α-Ge, nitrogen-oxygen pair (N_Ge–O_i), at the measured lattice, charge 0, spin 1/2, about C1 symmetry, nucleus: Ge with 4 Ge at 2.45 Å, 4.03 Å from the atom with the most spin, the lower in isotropic coupling's size of 2 such by PBEsol on HSE06 geometries -> net spin on the atom (in its Voronoi cell) 0.034 electrons
SiO2(101) (α-cristobalite, 4.9 single silanols/nm²), band of the symmetric C-H stretch of CH3 bonded to Si (3 modes per cell) at the reacting site before the step O-SiMe3* + ZrCl4 → O-ZrCl3* + SiMe3Cl (earlier: SiMe3(NMe2) binds at O-H and loses NMe2 as HNMe2), lateral cell size 1.6 nm² by PBEsol (remark: such values missed their lab check in r2SCAN+rVV10) -> harmonic wavenumber (intensity-weighted mean) 2945 cm-1
gas-phase conversion of SiH2I2 to PH2SiHI2 via protonolysis by PH3 with release of H2 by transition-state theory with Eckart tunneling on ωB97M-V//ωB97X-D3(BJ) (remark: this method missed its lab check on rates) -> log10 of the rate constant in cm³ molecule⁻¹ s⁻¹ (100 °C, high-pressure limit) -45.0, log10 of the rate constant in cm³ molecule⁻¹ s⁻¹ (200 °C, high-pressure limit) -38.7, log10 of the rate constant in cm³ molecule⁻¹ s⁻¹ (300 °C, high-pressure limit) -34.3, log10 of the rate constant in cm³ molecule⁻¹ s⁻¹ (400 °C, high-pressure limit) -31.2
a-InGaZnO (In:Ga:Zn = 3:1:2), O atom (bonded to 2 In and 1 Ga; 2.97 Å from the defect) at interstitial H (charge -1; as H on metal; nearest metals Zn at 1.7 Å, In at 1.9 Å, In at 2.2 Å, In at 2.8 Å and In at 3.2 Å) by r2SCAN (remark: not checked against measurements; a learned potential made the glass; usually not the lowest form at this charge; without the cell's charged background, about 0.2 eV higher per unit of positive charge; with the core hole its sign may differ) -> initial-state O 1s binding-energy shift (relative to its element's mean in the defect-free film) 0.04 eV, initial-state O 1s binding-energy shift (relative to the same atom without the defect) 0.07 eV
gaseous AlC14H32NO, the monomer of Al2(C6H14NO)2(tBu)4 (C6H14NO has SMILES CC(C)(C)NCC[O-]), from the crystal with space group P21/c, 2 formula units per primitive cell, hypothetical packing copied from the Ga analogue by rev-vdW-DF2 -> dipole moment 5.92 D
reaction of Ti(CH3)Cl3(g) with 4 SiH2Cl2(g) to give TiSi2(s), 2 SiCl2(g), CH4(g) and 7 HCl(g) by ωB97M(2) with measured sublimation enthalpies and rev-vdW-DF2's formation energy of the solid (remark: the same calculation in ωB97M-V missed its lab check) -> reaction enthalpy at 298 K 6.52 eV
interstitial hydrogen in amorphous indium lanthanum oxide (In:La = 5:1) by DD-PBE0 (remark: a learned potential made the glass; not checked against measurements; leaves out levels buried in the valence band; some of its traps are shallow in r2SCAN, and may ionise in a larger cell) -> standard deviation over sites of the filled Kohn-Sham defect level (charge -1, as a hydroxyl beside two trapped electrons) 0.33 eV
ZrO2/SiO2 on Si(001), Si atom (bonded to 3 Si at 2.39 to 2.44 Å; 0.0 Å from the defect's centre; 0.2 Å into the Si from the Si/SiO2 interface at the channel's upper face) at a Si dangling bond (backed by three Si) (charge -1; 0.2 Å into the Si from the Si/SiO2 interface at the channel's upper face) in a stack by HSE06 (remark: one small model of the interface) -> intrinsic-atomic-orbital (IAO) charge of Si (ground state) -0.32 e
Ga-Zn-O in the amorphous phase (Ga:Zn at. ratio 1:2), Zn atom (bonded to 4 O; 3.53 Å from the defect) at an O vacancy (charge +2; the missing O was bonded to 1 Ga and 3 Zn; nearest metals Ga at 2.1 Å, Zn at 2.4 Å, Zn at 2.4 Å, Zn at 2.6 Å and Zn at 3.3 Å) by HSE06 on r²SCAN geometries (remark: such values missed their lab check; a learned potential made the glass; includes a lasting rearrangement of the glass) -> quadrupole coupling C_Q of ⁶⁷Zn 25.3 MHz
zinc-blende AlAs (F-43m), Si on Al's site next to a vacancy of As, charge 0 by r2SCAN (remark: such values missed their lab check; one k-point can split like atoms by about 0.3 eV) -> initial-state As 3d binding-energy shift from the perfect crystal (mean over 3 atoms 3.1 Å from the defect's centre) 0.12 eV, initial-state As 3d binding-energy shift from the perfect crystal (mean over 6 atoms 4.0 Å from the defect's centre) 0.11 eV
bare β-Si3N4 (0001) surface, C atom (in C4F5; bonded to F and 2 C; one of 2 alike) of reacted octafluorocyclobutane (split into C4F5 (on N and Si) and 3 × F (on Si)), surface coverage 0.67 nm⁻² by r²SCAN ΔSCF on r²SCAN+rVV10 geometries (remark: its lab check passed, but had no case like this; the surface is metastable, as it has a lower form; other products may be lower; less sure, as electrons probably drifted into a level that the hole pulls down) -> core-level C 1s binding energy (from the vacuum level of the adsorbate-free surface, calibrated to one measured line) 293.82 eV
aqueous W-O scission with H3PO4 as the etching species (WO2(OH)-OWO2OH cluster for WO3), 6 added explicit waters, c(etchant) = 1 mol/L, via initial addition of the new group to the metal by B3LYP-D4/C-PCM (remark: this method missed its lab check; the vibrations don't confirm a saddle; the metal has fewer neighbors than in many solids, so may react far more easily than its film; the metal may hold too few waters; ωB97M-V's barriers on metals are below measured ones; forms with a further bridge, which can be much lower, were left out) -> Gibbs energy rise at 25 °C (between the two points that set ωB97M-V's barrier) 39.0 kJ/mol
MoO2* → MoO* + O* on Si-terminated Mo3Si(110) with 14.8 Si/nm² preadsorbed, simulation cell of 1.35 nm² in the surface plane by RPBE//rev-vdW-DF2 (remark: this method puts whole depositions too far uphill; the surface itself rearranges; a ligand has nearly left the adsorbed molecule; an adsorbed state may be short-lived; the layer has a lower arrangement that the search missed) -> reaction energy (each species adsorbed separately) -1.09 eV
decomposition of surface-bound HCOOH to surface-bound CHOH and O on Ir(211) with 12.8 coadsorbed F atoms per nm², simulation cell of 1.09 nm² in the surface plane by optB88-vdW//rev-vdW-DF2 (remark: not checked against measurements; the layer rearranges into a higher form than its reference, and a lower one may exist) -> reaction energy (each species adsorbed separately) 0.61 eV
Rh(100): cyclo[C(O)CCH2CHCHCHCHCH]* → cyclo[C(O)CCH2CHCHCCHCH]* + H* by RPBE//rev-vdW-DF2 -> activation barrier from the adsorbed reactant 0.55 eV
reactant complex of the gas-phase reaction Hf(MeCp)2(CH3)2 + Si(OH)(CH3)(OSiH3)2 → Hf(OSi(CH3)(OSiH3)2)(MeCp)2(CH3) + CH4, singlet; second reactant: a molecular model of a silanol beside a methyl; surface modeled: a low-k organosilicate by ωB97X-D3(BJ) -> Hf-C distance (bond that the reaction breaks) 2.29 Å, Hf-C Mayer bond order (bond that the reaction breaks) 0.97, H-O distance (bond that the reaction breaks) 0.97 Å, H-O Mayer bond order (bond that the reaction breaks) 0.85, Hf-O distance (bond that the reaction forms) 3.73 Å, Hf-O Mayer bond order (bond that the reaction forms) 0.06
bare amorphous HfO2 plus 10.0 HCl/nm², recoil ejection of HCl from the surface, kick to the intact HCl along the outward normal, no covalent anchoring, Cl sitting 1.31 Å lower than the highest atom, cell area 1.19 nm², 0 K by RPBE on r²SCAN geometries (remark: not checked against measurements; a learned potential made the glass) -> frozen-atom removal energy (to take neutral HCl far away with every atom frozen) 0.10 eV
F-terminated bixbyite Y2O3(111) (3.1 F nm⁻²), reaction Y* + F* + HI(g) → YI* + HF(g) at a top Y atom (originally bonded to 3 O and 3 F), lateral cell area of 1.94 nm² by RPBE//r²SCAN+rVV10 (remark: not checked against measurements; a state may be metastable) -> reaction energy of the ligand's uptake 0.37 eV
hydroxyl-terminated wurtzite ZnO(0001) with bridging OH at a surface density of 5.6 nm⁻², C atom (bonded to 3 H and Si; one of 3 alike) of intact adsorbed SiMe3(NMe2), surface coverage 0.92 nm⁻² by r²SCAN on r²SCAN+rVV10 geometries (remark: the slab has an unscreened polarization field; a bond of the surface opens) -> Bader charge of C (ground state) -0.80 e, Bader charge of C (with the core hole, counting its charge) -1.42 e, adsorbate's gain of Bader electrons with the core hole (which overstates the charge transfer) 0.11, range of the initial-state C 1s shifts over the like atoms (highest less lowest) 0.09 eV
wurtzite AlN with 25% Sr and 25% Ti on the cation sublattice, zero pressure, one Al24Sr12Ti12N48 SQS by HSE06 on r²SCAN+rVV10 geometries (remark: this method missed its lab check) -> theoretical band gap (counting any defect levels) 2.35 eV
ZrSi2 (Cmcm), molybdenum interstitial defect by PBEsol on r²SCAN geometries (remark: not checked against measurements) -> solution energy (against bulk Mo) 1.59 eV
a-Si2N2O (1.7 NH2 nm⁻², 3.4 OH nm⁻², 3.4 NH nm⁻²), etch step (*N)(*O)2SiF + HF(g) → (*O)2SiF2 + *NH (HF breaking the Si-N back bond, with a neighbouring group of the surface as the proton's relay), Si centre, starting bond lengths Si–F 1.59 Å, Si–O 1.62 Å, Si–O 1.62 Å, Si–N 1.70 Å, 1.70 Å bond cleaved, surface area per cell 1.18 nm² by RPBE//r²SCAN+rVV10 (remark: not checked against measurements; one patch of a glass that a learned potential made; one site of one small amorphous model; the surface is metastable, as it has a lower form) -> adsorption energy before reaction (negative if bound) -0.48 eV
wet chemical oxidation of the Si-Ge bond in SiGe (cluster model SiH2(GeH3)-GeH3) by aqueous H2O2, 1 further explicit water, etchant at 1 mol/L, an alternative to the lowest path found, multistep oxidation by LC-ωPBE-D3(BJ)/SMD//B3LYP-D4 (remark: this method missed its lab check; ωB97M-V's barriers for Ge and SiGe are far above those from measured etch rates) -> Gibbs energy barrier at 25 °C (largest rise from the reactants or any minimum reached first) 153.8 kJ/mol
wurtzite AlN, carbon-gallium pair (C_N–Ga_Al), q = +1, S = 1, approximate C1 symmetry by HSE06 -> net spin on all the Al atoms 0.18 electrons, net spin on all the C atoms 1.22 electrons, net spin on all the Ga atoms 0.02 electrons, net spin on all the N atoms 0.57 electrons
alpha-Al2O3 (R-3c), Ta on Al's site, charge -3, spin 1/2, about C1 symmetry, nucleus: Al with 6 O at 1.86 to 2.07 Å, 3.59 Å from the atom with the most spin by DD-PBE0 on HSE06 geometries (remark: this charge is never the stable one; the isotropic part lacks core polarization) -> isotropic ²⁷Al hyperfine coupling a 12.1 MHz, axial ²⁷Al hyperfine coupling b (A∥ = a + 2b) 0.87 MHz
interfacial Pd in the Rh(111)/Al2O3(0001) coincidence interface (alpha polymorph of Al2O3, Al-terminated), one solute per 0.75 nm² of interface, lattice-matched at 3:1 surface cells with a 30° twist, mismatch strain of -2.2% and -2.2% taken up by Al2O3 by PBEsol (remark: the same calculation in r2SCAN missed its lab check; an idealized interface, with no sites tried inside the Al2O3; the cell's two interfaces act on each other across the thin layer) -> Rice-Wang change in the work of separation per solute atom (negative if embrittling) (solute on the Rh fracture surface) -0.24 eV
Ga-Zn-O in the amorphous phase (Ga:Zn at. ratio 1:5), Ga atom (bonded to 4 O; 3.97 Å from the defect) at interstitial H (charge -1; as a hydroxyl; nearest metals Zn at 2.5 Å, Zn at 2.6 Å, Zn at 2.7 Å, Zn at 2.8 Å and Zn at 2.9 Å) by r2SCAN (remark: not checked against measurements; a learned potential made the glass; metals trap two of the electrons, and in HSE06 such forms are almost never as stable as charge +1; includes a lasting rearrangement of the glass; without the cell's charged background, about 0.2 eV higher per unit of positive charge; with the core hole its sign may differ) -> initial-state Ga 1s binding-energy shift (relative to its element's mean in the defect-free film) -0.16 eV, initial-state Ga 1s binding-energy shift (relative to the same atom without the defect) -0.08 eV
In-Ga-O in the amorphous phase (In:Ga at. ratio 2:1), O atom (bonded to 3 In and 1 Ga at 2.06 to 2.26 Å), pristine structure from quench run 5 by LAK on r²SCAN geometries (remark: such values missed their lab check; a learned potential made the glass) -> quadrupole coupling C_Q of ¹⁷O -1.55 MHz
ScAl (Pm-3m), freestanding [100]-oriented nanowire, 0.6 nm in diameter,, 5 atoms per unit cell, composition Al3Sc2, T = 300 K, transport along the wire axis by r2SCAN (remark: not checked against measurements; magnetic here, unlike the bulk, perhaps spuriously; functionals differ widely on its moments; another spin state competes; very sensitive to the Fermi level) -> ballistic conductance (Fermi level shifted by -0.2 eV) 1.44 G₀, ballistic conductance (Fermi level shifted by -0.1 eV) 1.51 G₀, ballistic conductance (Fermi level shifted by +0.1 eV) 1.80 G₀, ballistic conductance (Fermi level shifted by +0.2 eV) 2.26 G₀
vacuum-separated ZrO2 (101) slab containing 8 cation planes and constructed from the non-centrosymmetric orthorhombic structure (space group Pca2_1), c as the polar axis, H⁺ adsorbed on the negative surface and O exchanged for N on the positive surface, 1 of each per cell of area 37 Å² by r²SCAN+rVV10 (remark: not checked against measurements; the bare film is only metastable) -> energy change from the bare film (per pair of charges put on the faces, taking up NH3 and giving off H2O, negative if favorable) 0.032 eV
ordered Hf0.5Zr0.5O2 (Pc), lanthanum-titanium pair (La_Zr–Ti_Hf), polar orthorhombic phase, Hf and Zr in alternate (001) planes, charge -2, spin 1/2, about C1 symmetry, nucleus: Zr with 7 O at 2.05 to 2.26 Å, 3.47 Å from the atom with the most spin by HSE06 (remark: not checked against measurements) -> quadrupole coupling eQVzz/h of ⁹¹Zr 30.3 MHz, field-gradient asymmetry η 0.59
lone Li atom on unsupported monolayer 1H-MoS2 with one S vacancy on the upper face, under 6% in-plane biaxial tension, relaxed adsorption geometry, approach from above, periodic sheet of 80 atoms by r²SCAN+rVV10 -> highest filled level relative to the vacuum (on the atom's side) -5.44 eV, lowest empty level relative to the vacuum (on the atom's side) -4.97 eV